Simulation summary

We ran r²SCAN on tetragonal Ta2Fe4GaAl (space group P4/mmm) and found that its rigidity modulus is 155 GPa and its Young's modulus is 384 GPa.